Calculated properties

cubic AlSb by DFT-r2SCAN -> lattice constant a 6.177 Å [measured: a = 6.136 Å (zincblende, 298 K)]